Q: What does bond-order (force field) give for trigonal Cd2SeTe [No. 156] ((0001) in-plane biaxial strain of -1.5%) (remark: without LO-TO splitting)?
A: The maximum zone-center phonon frequency (no LO-TO splitting) is 219 cm-1.